Simulation summary

DFT (r2SCAN) run on Ag3Bi3GeS8 (R-3m) finished: field gradient Vzz (Ag) = 1.33 ×10²¹ V/m², field gradient's asymmetry (Ag) = 0.87, field gradient Vzz (Bi) = 6.10 ×10²¹ V/m², field gradient's asymmetry (Bi) = 0.55, quadrupole coupling size (Bi) = 62.3 MHz, highest NQR line (Bi) = 10.1 MHz
DFT (r2SCAN) run on Ba5Pb3Cl (C2/m) finished: nearest neighbours (Ba–Cl) = 3.18 Å, nearest neighbours (Pb–Pb) = 3.28 Å, nearest neighbours (Ba–Pb) = 3.54 Å